{"formula": "cubic GaAs", "case": "Ru dopant on a Ga site (RuGa)", "xc": "r2SCAN with HSE06 band edges", "remark": "unreliable, as a larger cell changes the relaxation energy greatly", "mean phonon energy Eph for capture of an electron by the +1 charge state [meV]": 22}
{"formula": "diamond-cubic Ge", "sg": "Fd-3m", "case": "Ir on Ge's site", "xc": "DD-RSH-CAM", "remark": "an unsure finite-size correction; unreliable, as a larger cell changes the relaxation energy greatly; this method missed its lab check on levels", "mean phonon energy Eph for capture of an electron by the 0 charge state [meV]": 18}
{"formula": "zinc-blende Ge0.5Si0.5", "case": "La dopant on a Si site (LaSi)", "xc": "DD-RSH-CAM", "remark": "not converged with the cell's size; a charge may not be stable; unreliable, as a larger cell changes the relaxation energy greatly; this method missed its lab check on levels", "⟨ħω⟩ (h⁺ capture, initial q = -1) [meV]": 19}
{"formula": "zinc-blende BP", "case": "Cl dopant on a P site (ClP)", "xc": "r2SCAN with HSE06 band edges", "remark": "unreliable, as a larger cell changes the relaxation energy greatly", "mean phonon energy Eph for capture of an electron by the +2 charge state [meV]": 58}
{"formula": "diamond cubic Si", "sg": "Fd-3m", "case": "Ag on Si's site", "xc": "r2SCAN with HSE06 band edges", "remark": "unreliable, as a larger cell changes the relaxation energy greatly", "mean phonon energy Eph for capture of an electron by the +1 charge state [meV]": 36}
{"formula": "GeSi3", "sg": "P-4m2", "case": "Y on Si's site, an ordered alloy, on the 2g site with 2 Si + 2 Ge neighbours at a mean 2.38 Å", "xc": "DD-RSH-CAM", "remark": "a charge may not be stable; unreliable, as a larger cell changes the relaxation energy greatly; this method missed its lab check on levels", "mean phonon energy Eph for capture of an electron by the 0 charge state [meV]": 12}